[r²SCAN] Al_Si substitutional defect at the Σ11 (113) symmetric [1-10]-tilt grain boundary in fluorite CoSi2, substituting for Si 1.5 Å from the boundary plane, one solute atom per 0.94 nm² (remark: not checked against measurements): solute binding energy relative to a substitutional site in bulk CoSi2, negative if bound = -0.64 eV
[r²SCAN] Si substituting for Co at the coincidence interface of Si-terminated CoSi2(111) with Ta-terminated WC-type TaN(0001), substituting on the most compressed Co site, one antisite atom per 0.86 nm², matched at 7:12 surface cells, rotated by 10.9°, TaN strained by -2.2% and -2.2% (remark: not checked against measurements; an idealized interface, with no sites tried inside the TaN): solute binding energy relative to a substitutional site in bulk CoSi2, negative if bound = 0.50 eV